Simulation summary

Calculations on intermetallic WMo2 (#69) (+1% uniaxial strain along [010]) with MACE-MPA-0 (machine-learned potential) yield a mean atomic volume of 16 Å3/atom. With PBE+D3(BJ), we obtain for MgZn3S3Te (P3m1) (+3% uniaxial strain along [11-20]) a mean atomic volume of 23 Å3/atom.